DFT results

Task: estimate the HSE result for a substitutional Ti atom in Si (charge -1, spin 1/2, about D2d symmetry, nucleus: Si with 4 Si at 2.36 Å, 6.66 Å from the atom with the most spin, mean of 8 alike) (remark: sensitive to the k-mesh; rough, as it's sensitive to the k-mesh; the isotropic part lacks core polarization).
Answer: principal ²⁹Si hyperfine value (smallest in size) -1.04 MHz, principal ²⁹Si hyperfine value (middle in size) -1.08 MHz and principal ²⁹Si hyperfine value (largest in size) -1.22 MHz